First-principles data

Crystal; Symmetry; Case; Method; Remark; Result
alpha-molybdenum(VI) oxide; Pnma; K at an interstitial site; r²SCAN+rVV10; -; Bader charge of the K atom (defect charge +1) 0.83 e
3C-silicon carbide; -; K incorporated on the Si sublattice; r2SCAN meta-GGA; -; "Bader charge of the K atom (defect charge 0) 0.68 e; Bader charge of the K atom (defect charge -1) 0.66 e"
tetragonal ordered Ge0.25Si0.75; P-4m2; K at an interstitial site, ordered phase of the alloy; r2SCAN meta-GGA; may be far off, from a poor partition; Bader charge of the K atom (defect charge +1) 0.53 e
zinc blende Ge0.5Si0.5; -; K incorporated on the Ge sublattice; r2SCAN meta-GGA; this charge state isn't settled; Bader charge of the K atom (defect charge -2) 0.65 e